{"formula": "Ge4SF6", "sg": "R3", "case": "at 3 GPa", "xc": "r2SCAN+D3(BJ)", "relative volume variation [%]": -12.14}